DFT results

RPBE predicts that Sb diffusion along the Σ5 (210)[001] symmetric tilt grain boundary in fcc Ir (remark: the same calculation in r2SCAN missed its lab check) has an energy of the segregated solute minus that at its most stable site in bulk Ir of -1.17 eV.
r²SCAN predicts that a Pd atom occupying a Mg lattice site in MgO (net spin 0 μB at charge +2 and 1 μB at charge +1) (remark: this method missed its lab check) has a (2+/1+) double donor level above the valence band of 1.10 eV and a (2+/1+) double donor level below the conduction band of 4.59 eV.
r2SCAN with semicore states predicts that an In atom (bonded to 6 O at 2.13 to 2.26 Å) in amorphous In-Zn oxide (In:Zn = 1:2) (defect-free, quenched sample 3) (remark: such values missed their lab check, which had only other elements; a learned potential made the glass) has a ¹¹⁵In quadrupole coupling C_Q (eQV_zz/h) of -127 MHz.
PBE0-D3(BJ)//ωB97X-D3(BJ) predicts that the protonolysis reaction Ti(NH₂)₂I₂(g) + NH₃(g) → Ti(NH₂)₃I(g) + HI(g) (remark: the same calculation in ωB97M-V missed its lab check on transition metals' reaction enthalpies) has an enthalpy of reaction at 298 K of 70.3 kJ mol⁻¹.
PBEsol + non-self-consistent spin-orbit coupling on rescaled r2SCAN geometries gives an unsupported 0.8-nm-thick nanosheet with (010) faces, made of Ru₂Si (Pnma) (4 atomic layers, 300 K, current along [100]) (remark: not checked against measurements) a Sharvin conductance per unit width of 3.24 G₀/nm, a ballistic conductance per unit cross-sectional area of 0.315 ×10¹⁵ S/m², a bulk-normalized ballistic conductance per area of 0.641 and a σ/σ_bulk in the constant relaxation time approximation with τ = τ_bulk of 0.453.
r²SCAN gives a Ga atom (bonded to 5 O; 3.79 Å from the defect) at interstitial H (charge -1; as a hydroxyl; nearest metals Ga at 2.6 Å, Ga at 2.6 Å, Ga at 2.8 Å, Ga at 2.8 Å and In at 3.0 Å) in a-InGaO (In:Ga = 1:5) (remark: such values missed their lab check; a learned potential made the glass; the structure isn't a minimum in HSE06; metals trap two of the electrons, and in HSE06 such forms are almost never as stable as charge +1; includes a lasting rearrangement of the glass) a nuclear quadrupole coupling constant C_Q of ⁷¹Ga of 26.5 MHz and a quadrupolar asymmetry parameter ηQ of 0.68.
r²SCAN gives interstitial Co at the perfect 60° dislocation in Si (Fd-3m) (Burgers vector 1/2⟨110⟩, line along ⟨110⟩, glide plane (111), core structure: glide set, with a 5/7 ring and its core atoms paired along the line, one defect per 15.4 Å of line) a shortest bond length of Co at the dislocation core in the +1 charge state of 2.34 Å, a Löwdin charge on Co at the dislocation core in charge state +1 of 0.73 e, a Hirshfeld moment on the Co atom at the dislocation core (q = +1) of 1.50 μ_B, a distance of the lowest-energy site from the dislocation core centre, charge state +1 of 5.0 Å and a percentage excess in Voronoi volume, in the pristine core, at its preferred site in charge state +1 of -4.3 %.
PW6B95-D3(BJ)//ωB97X-D3(BJ) predicts that the complex of TaH₂Br₃ with AlH₂Br formed when TaHBr₄ and AlH₃ exchange ligands in the gas phase (singlet) (remark: not checked against measurements) has a H(298 K) − ΣH(free reactants, 298 K) of -164.5 kJ mol⁻¹.
LAK on r2SCAN geometries gives a Ga atom (neighbours O at 1.86, 1.91, 2.10 and 2.22 Å; H at 1.55 Å; nearest metal Ga at 2.90 Å; 1.55 Å from the defect) at an O vacancy holding two H (charge +2; as one H on metal and a hydroxyl; the missing O was bonded to 2 In and 1 Ga; nearest metals Ga at 1.9 Å, In at 2.7 Å, Ga at 3.0 Å, Ga at 3.2 Å and In at 3.4 Å) in a-InGaO (In:Ga = 1:2) (remark: such values missed their lab check; a learned potential made the glass) a nuclear quadrupole coupling constant C_Q of ⁷¹Ga of -37.5 MHz and a quadrupolar asymmetry parameter ηQ of 0.56.
harmonic transition-state theory on optB88-vdW//rev-vdW-DF2 predicts that the reaction Al(N(CH3)2)2(iPr-amd)* → Al(N(CH3)2)2* + iPr-amd* on Al/Cu-terminated θ-CuAl2(101) (iPr-amd: N,N'-diisopropylacetamidinate) (remark: the same calculation in rev-vdW-DF2 missed its lab check on barriers; the surface itself rearranges; DFT didn't follow the whole path) has a lg(k_fwd/s⁻¹) at 200 °C of -1.3, a lg(k_fwd/s⁻¹) at 300 °C of 1.1, a lg(k_fwd/s⁻¹) at 400 °C of 2.7, a log10 of the reverse reaction rate per site in s⁻¹ at unit coverages and 300 °C of 1.5 and a log10 γ at 300 °C, γ = reaction probability per gas-surface collision of -3.4.
r2SCAN+rVV10 gives a freestanding (110)-oriented monoclinic Hf₀.₅Zr₀.₅O₂ (P21/c) thin film with a thickness of 8 cation layers (Hf and Zr in alternate planes, with 1 × (O replaced by 2 Cl) on each face per 38 Å² cell) (remark: not checked against measurements) a mean bond length in cation plane 1 from the higher-E_vac surface of 2.163 Å, a mean bond length in cation plane 2 from the higher-E_vac surface of 2.153 Å, a mean bond length in cation plane 3 from the higher-E_vac surface of 2.129 Å, a mean bond length in cation plane 4 from the higher-E_vac surface of 2.133 Å, a mean bond length in cation plane 5 from the higher-E_vac surface of 2.133 Å and a mean bond length in cation plane 6 from the higher-E_vac surface of 2.129 Å.
r2SCAN with HSE06 band edges predicts that Ge on Ti's site in rutile TiO2 (P42/mnm) (remark: a further charge may be stable) has an only thermodynamically stable charge state of 0.00 e.
DD-r2SCAN gives a F atom occupying an O lattice site next to a Hf atom occupying an Al lattice site in theta-Al₂O₃ (C2/m) (in its lowest form at each charge) (remark: not checked against measurements) a relaxation volume in charge state -1 with the Fermi level at the valence band maximum of 15.1 Å^3 and a relaxation volume in charge state -1 with the Fermi level at the conduction band minimum of 7.8 Å^3.
HSE gives V_Ge near the SiO₂/Si₀.₅Ge₀.₅(001) interface with Si₀.₅Ge₀.₅ coherently strained to Si (6.2 Å into the Si0.5Ge0.5 from interface 2, at a site bonded to 2 Ge + 2 Si) (remark: one site in one model; not converged with the cell's size; this method missed its lab check) an E(-1/-2) − EV, with EV of amorphous SiO₂ of 5.13 eV and a trap level (-1/-2) below EC of a-SiO₂ of 2.35 eV.
GGA-PBEsol gives randomly placed Ti atoms on Mo sites in Mo (Im-3m) (12.0 per 100 lattice sites) a g(EF), electronic density of states per atom at the Fermi level of 0.53 states/(eV atom).
RPBE + transition-state theory with a kT/h prefactor predicts that an As–As bonded As dangling bond with two further Ga back-bonds, close to the Al₂O₃-on-As-terminated GaAs(001) interface (1.6 Å into the GaAs from interface 2, the lower As-terminated (001) face of GaAs against Al2O3, total charge 0, reaction: As-H → H in one of that atom's back bonds) (remark: one path at one site in one model; the bonds that change differ from those named; not checked against measurements) has a base-10 logarithm of the reverse rate constant (s⁻¹) including zero-point energy at 125 °C of 1.5 and a base-10 logarithm of the reverse rate constant (s⁻¹) including zero-point energy at 400 °C of 6.4.
r²SCAN gives BAs (F-43m) (in shear on (001) along [100], other stresses relaxed) a strain perpendicular to the slip plane at a shear strain of 1.4% of 0.0 %, a strain perpendicular to the slip plane at a shear strain of 3.5% of 0.1 %, a strain perpendicular to the slip plane at a shear strain of 7% of 0.5 %, a strain perpendicular to the slip plane at a shear strain of 10.5% of 1.0 %, a strain perpendicular to the slip plane at a shear strain of 14% of 1.7 % and a strain perpendicular to the slip plane at a shear strain of 17.5% of 2.5 %.
PBEsol on HSE06 geometries predicts that an O vacancy (charge -2; 3.0 Å into the orthorhombic Hf0.5Zr0.5O2 from the interface; nearest its centre are Zr at 1.7 Å, Hf at 2.1 Å and Zr at 2.3 Å) in a stack of amorphous SiO₂ with an orthorhombic Hf₀.₅Zr₀.₅O₂(100) overlayer (remark: atoms' shifts narrowly missed their lab check; one small model of the interface; the alloy is an ordered stand-in) has an initial-state Zr 3d binding energy shift due to the defect, for a single atom 1.7 Å from the defect centre of -1.03 eV, an initial-state Hf 4f binding energy shift due to the defect, for a single atom 2.1 Å from the defect centre of -0.37 eV, an initial-state Zr 3d binding energy shift due to the defect, for a single atom 2.3 Å from the defect centre of -0.89 eV, an initial-state Hf 4f binding energy shift due to the defect, for a single atom 2.4 Å from the defect centre of -0.86 eV, an initial-state O 1s binding energy shift due to the defect, for a single atom 2.5 Å from the defect centre of -0.45 eV and a defect-induced chemical shift of the oxygen 1s binding energy (initial state, one atom, lower-valued of 2 environments at 2.6 Å from the defect centre) of -0.53 eV.
RPBE ΔSCF on r2SCAN+rVV10 geometries predicts that a surface Al atom (bonded to 6 Al, and to 2 O of the adsorbate; 0.4 Å above the adsorbate-free surface's top heavy atom) beside reacted H2O2 (split into H2O (on Al) and O (on Al)) on pristine Al(111) (coverage 0.91 per nm²) (remark: its lab check passed, but had no case like this; other products may be lower) has an Al 2p3/2 core-level binding energy (CLBE, Fermi-level reference, aligned to one measured peak) of 73.65 eV and a XPS chemical shift of Al 2p3/2 from the substrate component of 1.00 eV.
HSE predicts that an O vacancy with added Cl near the interface of HfO2 on Si(001) (0.3 Å into the amorphous HfO2 from interface 1, the upper (001) face of Si against HfO2) (remark: one site in one model; the defect moves or rebonds away from this site; a nearby site is lower; includes a wider rearrangement of the stack; not checked against measurements) has a ΔE_rxn for passivation (ref. molecular Cl₂, EF at Si midgap, neg. = exothermic) of -2.46 eV and a passivation energy with HCl, releasing 1/2 H₂ (negative if exothermic, Fermi level at Si midgap) of -1.48 eV.
r²SCAN predicts that an O atom (bonded to 3 In and 1 Zn; 2.83 Å from the defect) at an O vacancy holding one H (charge +1; as H on metal; the missing O was bonded to 3 In and 1 Ga; nearest metals Ga at 1.8 Å, In at 2.2 Å, In at 2.5 Å, In at 2.8 Å and In at 3.6 Å) in amorphous phase of In-Ga-Zn-O with 10:1:1 cation stoichiometry (remark: not checked against measurements; a learned potential made the glass; the structure isn't a minimum in HSE06; without the cell's charged background, about 0.2 eV higher per unit of positive charge; with the core hole its sign may differ) has an initial-state O 1s binding energy relative to the average for oxygen in the defect-free film of 0.70 eV and a ΔEB(O 1s, initial state) with respect to the same site in the defect-free cell of 0.23 eV.
r²SCAN gives a regular In-O bond near the interface of Al₂O₃-covered In₀.₅Ga₀.₅As(001) (cation-terminated) (0.5 Å into the amorphous Al2O3 from interface 1, the upper cation-terminated (001) face of In0.5Ga0.5As against Al2O3, total charge 0, reaction: among the atoms of In-O + HF, a step that breaks In-O and F-H and forms O-H) (remark: one path at one site in one model; not checked against measurements) an energy change from the isolated neutral site and gaseous HF to the initial state of 0.47 eV and an EFS − E(site⁰) − E(HF, gas) of -0.62 eV.
r²SCAN predicts that Au on W's site in amorphous WSi2 (mean over sites) (remark: not checked against measurements; a learned potential made the glass) has a substitution energy relative to bulk Au and bulk W of 1.44 eV.
r2SCAN+rVV10 gives lone Sc adatom on a suspended h-BN sheet, one layer thick, with one SW defect (where it lands from above, in a periodic sheet of 72 atoms) a HOMO energy relative to the vacuum level on the atom's side of -3.89 eV and a LUMO energy relative to the vacuum level on the atom's side of -2.65 eV.